Relaxed structures from a DFT study of Zr(CH3C(CH2)CH3)F3 adsorbed on Al-terminated D023-ZrAl3(110)

They can include metastable forms and reference structures, such as a clean host or a free molecule. Learned potentials proposed many of the starting structures, and made any amorphous part.

A slab (Al66C4F3H8Zr19), relaxed in rev-vdW-DF2 with the first 48 atoms held:
100
Lattice="12.1265 0 0 -0.2084 12.1247 0 0 0 27.5" pbc="T T F"
Al 6.063 0 6
Al 0.993 1.01 6
Al 8.05 2.021 6
Al 2.979 3.031 6
Al 10.036 4.042 6
Al 4.966 5.052 6
Al -0.104 6.062 6
Al 6.952 7.073 6
Al 1.882 8.083 6
Al 8.938 9.094 6
Al 3.869 10.104 6
Al 10.925 11.114 6
Al 3.529 0.505 7.417
Zr 10.662 1.439 7.417
Zr 5.437 2.602 7.417
Al 0.444 3.537 7.417
Al 7.502 4.546 7.417
Zr 2.508 5.481 7.417
Zr 9.41 6.644 7.417
Al 4.416 7.579 7.417
Al 11.474 8.588 7.417
Zr 6.481 9.523 7.417
Zr 1.256 10.685 7.417
Al 8.389 11.62 7.417
Al 6.063 0 8.834
Al 0.993 1.01 8.834
Al 8.05 2.021 8.834
Al 2.979 3.031 8.834
Al 10.036 4.042 8.834
Al 4.966 5.052 8.834
Al -0.104 6.062 8.834
Al 6.952 7.073 8.834
Al 1.882 8.083 8.834
Al 8.938 9.094 8.834
Al 3.869 10.104 8.834
Al 10.925 11.114 8.834
Zr 3.451 0.581 10.25
Al 10.584 1.516 10.25
Al 5.515 2.525 10.25
Zr 0.522 3.46 10.25
Zr 7.423 4.623 10.25
Al 2.43 5.558 10.25
Al 9.488 6.567 10.25
Zr 4.495 7.502 10.25
Zr 11.396 8.665 10.25
Al 6.403 9.599 10.25
Al 1.334 10.608 10.25
Zr 8.467 11.543 10.25
Al 8.044 2.021 11.571
Al 10.037 4.043 11.609
Al -0.1 6.064 11.599
Al 1.884 8.088 11.564
Al 3.876 10.107 11.581
Al 5.855 12.116 11.582
Al 1.005 1.038 11.724
Al 2.954 3.017 11.72
Al 4.966 5.052 11.694
Al 6.942 7.06 11.708
Al 8.958 9.112 11.724
Al 10.931 11.13 11.679
Zr 5.428 2.574 13.03
Zr 2.493 5.501 13.043
Zr 9.43 6.648 13.019
Zr 1.282 10.689 13.033
Zr 10.632 1.468 13.051
Zr 6.486 9.507 13.059
Al 7.436 4.599 13.329
Al 3.456 0.572 13.426
Al 0.429 3.541 13.435
Al 11.408 8.677 13.388
Al 8.466 11.527 13.429
Al 4.511 7.496 13.463
Al 8.012 1.989 14.209
Al 1.916 8.108 14.194
Al 3.888 10.099 14.231
Al 5.855 12.104 14.232
Al 9.929 4.029 14.391
Al -0.044 6.117 14.353
Al 10.972 11.166 14.444
Al 0.992 1.056 14.54
Al 2.935 3.03 14.534
Al 4.953 5.008 14.471
Al 6.979 7.02 14.621
Al 8.903 9.08 14.675
Zr 9.637 6.71 16.119
F 9.634 4.552 16.17
F 11.741 6.27 16.174
F 7.533 6.581 16.397
C 9.079 9.049 16.835
H 11.815 8.97 16.831
H 9.442 10.093 16.772
H 8.026 9.067 17.157
C 9.959 8.214 17.719
C 11.387 8.724 17.819
H -0.073 7.988 18.293
H 11.423 9.653 18.424
H 8.35 7.37 18.941
C 9.366 7.782 19.049
H 9.994 7.022 19.543
H 9.289 8.64 19.747

A slab (Al66C4F3H8Zr19), relaxed in rev-vdW-DF2 with the first 48 atoms held:
100
Lattice="12.1265 0 0 -0.2084 12.1247 0 0 0 27.5" pbc="T T F"
Al 6.063 0 6
Al 0.993 1.01 6
Al 8.05 2.021 6
Al 2.979 3.031 6
Al 10.036 4.042 6
Al 4.966 5.052 6
Al -0.104 6.062 6
Al 6.952 7.073 6
Al 1.882 8.083 6
Al 8.938 9.094 6
Al 3.869 10.104 6
Al 10.925 11.114 6
Al 3.529 0.505 7.417
Zr 10.662 1.439 7.417
Zr 5.437 2.602 7.417
Al 0.444 3.537 7.417
Al 7.502 4.546 7.417
Zr 2.508 5.481 7.417
Zr 9.41 6.644 7.417
Al 4.416 7.579 7.417
Al 11.474 8.588 7.417
Zr 6.481 9.523 7.417
Zr 1.256 10.685 7.417
Al 8.389 11.62 7.417
Al 6.063 0 8.834
Al 0.993 1.01 8.834
Al 8.05 2.021 8.834
Al 2.979 3.031 8.834
Al 10.036 4.042 8.834
Al 4.966 5.052 8.834
Al -0.104 6.062 8.834
Al 6.952 7.073 8.834
Al 1.882 8.083 8.834
Al 8.938 9.094 8.834
Al 3.869 10.104 8.834
Al 10.925 11.114 8.834
Zr 3.451 0.581 10.25
Al 10.584 1.516 10.25
Al 5.515 2.525 10.25
Zr 0.522 3.46 10.25
Zr 7.423 4.623 10.25
Al 2.43 5.558 10.25
Al 9.488 6.567 10.25
Zr 4.495 7.502 10.25
Zr 11.396 8.665 10.25
Al 6.403 9.599 10.25
Al 1.334 10.608 10.25
Zr 8.467 11.543 10.25
Al 6.063 0.008 11.582
Al 8.042 2.018 11.581
Al 10.034 4.036 11.565
Al 12.018 6.061 11.6
Al 1.882 8.081 11.609
Al 3.874 10.103 11.571
Al 0.987 0.995 11.68
Al 2.959 3.013 11.724
Al 4.975 5.064 11.707
Al 6.952 7.073 11.693
Al 8.964 9.107 11.72
Al 10.913 11.086 11.724
Zr 10.636 1.435 13.033
Zr 2.489 5.476 13.019
Zr 9.426 6.623 13.043
Zr 6.49 9.55 13.029
Zr 5.432 2.617 13.059
Zr 1.285 10.657 13.051
Al 4.482 7.526 13.329
Al 3.451 0.597 13.431
Al 0.51 3.447 13.388
Al 11.49 8.583 13.436
Al 8.462 11.552 13.426
Al 7.407 4.628 13.461
Al 6.063 0.02 14.232
Al 8.03 2.025 14.231
Al 10.002 4.015 14.194
Al 3.905 10.136 14.209
Al 0.946 0.959 14.446
Al 11.964 6.005 14.354
Al 1.989 8.095 14.39
Al 6.966 7.116 14.47
Al 8.983 9.094 14.534
Al 10.926 11.068 14.54
Al 4.94 5.103 14.618
Al 3.014 3.044 14.677
Zr 2.287 5.415 16.122
F 0.182 5.842 16.177
F 2.285 7.572 16.17
F 4.392 5.545 16.394
H 2.473 2.037 16.783
C 2.85 3.075 16.84
H 0.113 3.168 16.907
H 3.907 3.045 17.145
C 1.996 3.921 17.738
C 0.568 3.42 17.88
H 12.045 4.164 18.366
H 0.545 2.497 18.494
H 3.642 4.766 18.911
C 2.626 4.362 19.049
H 2.016 5.132 19.55
H 2.713 3.51 19.753

A slab (Al66C4F3H8Zr19), relaxed in rev-vdW-DF2 with the first 48 atoms held:
100
Lattice="12.1265 0 0 -0.2084 12.1247 0 0 0 27.5" pbc="T T F"
Al 6.063 0 6
Al 0.993 1.01 6
Al 8.05 2.021 6
Al 2.979 3.031 6
Al 10.036 4.042 6
Al 4.966 5.052 6
Al -0.104 6.062 6
Al 6.952 7.073 6
Al 1.882 8.083 6
Al 8.938 9.094 6
Al 3.869 10.104 6
Al 10.925 11.114 6
Al 3.529 0.505 7.417
Zr 10.662 1.439 7.417
Zr 5.437 2.602 7.417
Al 0.444 3.537 7.417
Al 7.502 4.546 7.417
Zr 2.508 5.481 7.417
Zr 9.41 6.644 7.417
Al 4.416 7.579 7.417
Al 11.474 8.588 7.417
Zr 6.481 9.523 7.417
Zr 1.256 10.685 7.417
Al 8.389 11.62 7.417
Al 6.063 0 8.834
Al 0.993 1.01 8.834
Al 8.05 2.021 8.834
Al 2.979 3.031 8.834
Al 10.036 4.042 8.834
Al 4.966 5.052 8.834
Al -0.104 6.062 8.834
Al 6.952 7.073 8.834
Al 1.882 8.083 8.834
Al 8.938 9.094 8.834
Al 3.869 10.104 8.834
Al 10.925 11.114 8.834
Zr 3.451 0.581 10.25
Al 10.584 1.516 10.25
Al 5.515 2.525 10.25
Zr 0.522 3.46 10.25
Zr 7.423 4.623 10.25
Al 2.43 5.558 10.25
Al 9.488 6.567 10.25
Zr 4.495 7.502 10.25
Zr 11.396 8.665 10.25
Al 6.403 9.599 10.25
Al 1.334 10.608 10.25
Zr 8.467 11.543 10.25
Al 8.049 2.021 11.614
Al 10.041 4.045 11.607
Al -0.1 6.068 11.566
Al 1.883 8.08 11.583
Al 3.867 10.098 11.58
Al 5.847 12.116 11.567
Al 0.997 1.023 11.719
Al 2.958 3.014 11.708
Al 4.967 5.047 11.688
Al 6.947 7.065 11.71
Al 8.955 9.098 11.703
Al 10.905 11.11 11.72
Zr 5.419 2.556 12.993
Zr 6.49 9.512 13.047
Zr 1.267 10.666 13.034
Zr 10.637 1.468 13.052
Zr 2.543 5.474 13.069
Zr 9.426 6.638 13.061
Al 7.455 4.558 13.219
Al 3.454 0.54 13.388
Al 0.52 3.476 13.412
Al 11.426 8.653 13.401
Al 8.435 11.589 13.425
Al 4.551 7.453 13.488
Al -0.066 6.088 14.197
Al 1.913 8.079 14.228
Al 3.877 10.079 14.226
Al 5.828 12.101 14.204
Al 7.995 2.006 14.386
Al 10.129 4.055 14.358
Al 0.989 1.01 14.529
Al 2.967 2.966 14.514
Al 8.979 9.145 14.486
Al 10.925 11.128 14.522
Al 4.958 4.928 14.629
Al 7.021 7.19 14.704
Zr 7.66 4.808 16.041
F 7.66 2.628 16.11
F 9.745 4.302 16.166
F 5.54 4.615 16.373
H 7.38 8.08 16.84
C 6.992 7.047 16.894
H 9.725 6.94 17.092
H 5.919 7.069 17.135
C 7.795 6.175 17.795
C 9.221 6.649 18.029
H 9.835 5.874 18.512
H 9.222 7.543 18.686
H 6.1 5.238 18.814
C 7.107 5.626 19.032
H 7.696 4.817 19.495
H 6.991 6.418 19.798

A slab (Al66C4F3H8Zr19), relaxed in rev-vdW-DF2 with the first 48 atoms held:
100
Lattice="12.1265 0 0 -0.2084 12.1247 0 0 0 27.5" pbc="T T F"
Al 6.063 0 6
Al 0.993 1.01 6
Al 8.05 2.021 6
Al 2.979 3.031 6
Al 10.036 4.042 6
Al 4.966 5.052 6
Al -0.104 6.062 6
Al 6.952 7.073 6
Al 1.882 8.083 6
Al 8.938 9.094 6
Al 3.869 10.104 6
Al 10.925 11.114 6
Al 3.529 0.505 7.417
Zr 10.662 1.439 7.417
Zr 5.437 2.602 7.417
Al 0.444 3.537 7.417
Al 7.502 4.546 7.417
Zr 2.508 5.481 7.417
Zr 9.41 6.644 7.417
Al 4.416 7.579 7.417
Al 11.474 8.588 7.417
Zr 6.481 9.523 7.417
Zr 1.256 10.685 7.417
Al 8.389 11.62 7.417
Al 6.063 0 8.834
Al 0.993 1.01 8.834
Al 8.05 2.021 8.834
Al 2.979 3.031 8.834
Al 10.036 4.042 8.834
Al 4.966 5.052 8.834
Al -0.104 6.062 8.834
Al 6.952 7.073 8.834
Al 1.882 8.083 8.834
Al 8.938 9.094 8.834
Al 3.869 10.104 8.834
Al 10.925 11.114 8.834
Zr 3.451 0.581 10.25
Al 10.584 1.516 10.25
Al 5.515 2.525 10.25
Zr 0.522 3.46 10.25
Zr 7.423 4.623 10.25
Al 2.43 5.558 10.25
Al 9.488 6.567 10.25
Zr 4.495 7.502 10.25
Zr 11.396 8.665 10.25
Al 6.403 9.599 10.25
Al 1.334 10.608 10.25
Zr 8.467 11.543 10.25
Al 8.049 2.016 11.639
Al 10.031 4.037 11.609
Al -0.1 6.061 11.57
Al 1.881 8.09 11.583
Al 3.859 10.101 11.581
Al 5.85 12.119 11.551
Al 1.008 1.028 11.71
Al 2.982 3.031 11.696
Al 4.993 5.066 11.72
Al 6.943 7.047 11.722
Al 8.937 9.086 11.692
Al 10.91 11.098 11.706
Zr 10.642 1.44 13.012
Zr 5.452 2.582 13.035
Zr 2.519 5.51 13.031
Zr 6.455 9.518 13.033
Zr 9.437 6.616 13.052
Zr 1.239 10.709 13.074
Al 0.519 3.48 13.333
Al 7.508 4.543 13.415
Al 4.494 7.507 13.436
Al 11.399 8.668 13.44
Al 8.428 11.562 13.386
Al 3.419 0.601 13.477
Al -0.063 6.094 14.207
Al 1.887 8.105 14.232
Al 3.846 10.107 14.23
Al 5.803 12.094 14.17
Al 7.997 1.997 14.444
Al 10.139 4.064 14.382
Al 3.001 3.079 14.48
Al 5.014 5.046 14.535
Al 6.961 7.03 14.541
Al 8.906 9.067 14.469
Al 0.958 1.079 14.634
Al 10.919 11.108 14.606
Zr 10.298 1.523 16.1
F 10.408 3.641 16.215
F 0.324 1.548 16.337
F 10.553 11.552 16.367
H 6.905 1.66 16.52
C 7.928 2.052 16.647
H 7.866 3.131 16.862
H 7.801 11.459 16.902
C 8.717 1.268 17.64
C 8.011 11.975 17.855
H 8.742 11.363 18.406
H 7.067 11.98 18.435
H 9.545 2.989 18.72
C 9.129 1.987 18.915
H 9.877 1.409 19.482
H 8.258 2.134 19.585

A slab (Al66C4F3H8Zr19), relaxed in rev-vdW-DF2 with the first 48 atoms held:
100
Lattice="12.1265 0 0 -0.2084 12.1247 0 0 0 27.5" pbc="T T F"
Al 6.063 0 6
Al 0.993 1.01 6
Al 8.05 2.021 6
Al 2.979 3.031 6
Al 10.036 4.042 6
Al 4.966 5.052 6
Al -0.104 6.062 6
Al 6.952 7.073 6
Al 1.882 8.083 6
Al 8.938 9.094 6
Al 3.869 10.104 6
Al 10.925 11.114 6
Al 3.529 0.505 7.417
Zr 10.662 1.439 7.417
Zr 5.437 2.602 7.417
Al 0.444 3.537 7.417
Al 7.502 4.546 7.417
Zr 2.508 5.481 7.417
Zr 9.41 6.644 7.417
Al 4.416 7.579 7.417
Al 11.474 8.588 7.417
Zr 6.481 9.523 7.417
Zr 1.256 10.685 7.417
Al 8.389 11.62 7.417
Al 6.063 0 8.834
Al 0.993 1.01 8.834
Al 8.05 2.021 8.834
Al 2.979 3.031 8.834
Al 10.036 4.042 8.834
Al 4.966 5.052 8.834
Al -0.104 6.062 8.834
Al 6.952 7.073 8.834
Al 1.882 8.083 8.834
Al 8.938 9.094 8.834
Al 3.869 10.104 8.834
Al 10.925 11.114 8.834
Zr 3.451 0.581 10.25
Al 10.584 1.516 10.25
Al 5.515 2.525 10.25
Zr 0.522 3.46 10.25
Zr 7.423 4.623 10.25
Al 2.43 5.558 10.25
Al 9.488 6.567 10.25
Zr 4.495 7.502 10.25
Zr 11.396 8.665 10.25
Al 6.403 9.599 10.25
Al 1.334 10.608 10.25
Zr 8.467 11.543 10.25
Al 8.046 2.023 11.57
Al 10.041 4.046 11.608
Al -0.104 6.067 11.64
Al 1.887 8.088 11.551
Al 3.878 10.107 11.581
Al 5.856 12.117 11.583
Al 1.002 1.036 11.722
Al 2.953 3.017 11.72
Al 4.963 5.052 11.696
Al 6.937 7.055 11.709
Al 8.953 9.11 11.706
Al 10.927 11.121 11.692
Zr 5.426 2.573 13.031
Zr 2.493 5.501 13.035
Zr 9.429 6.643 13.012
Zr 1.282 10.69 13.033
Zr 10.634 1.466 13.052
Zr 6.498 9.498 13.074
Al 7.426 4.603 13.333
Al 3.451 0.576 13.436
Al 0.437 3.54 13.415
Al 11.436 8.645 13.385
Al 8.465 11.539 13.44
Al 4.526 7.483 13.477
Al 8.009 1.989 14.207
Al 1.933 8.114 14.171
Al 3.891 10.1 14.23
Al 5.85 12.102 14.232
Al 9.933 4.018 14.38
Al -0.053 6.086 14.443
Al 0.984 1.053 14.541
Al 2.931 3.037 14.535
Al 4.944 5.004 14.48
Al 10.957 11.14 14.469
Al 6.986 7.003 14.633
Al 8.945 9.099 14.606
Zr 9.772 6.556 16.1
F 9.664 4.439 16.214
F 7.62 6.534 16.336
F 9.314 8.652 16.368
H 1.037 6.434 16.521
C 0.018 6.029 16.647
H 0.092 4.95 16.854
H -0.079 8.744 16.936
C 11.35 6.796 17.648
C 11.837 8.215 17.881
H 11.101 8.815 18.438
H 0.653 8.208 18.465
H 10.535 5.056 18.704
C 10.94 6.06 18.913
H 10.184 6.624 19.483
H 11.81 5.914 19.584
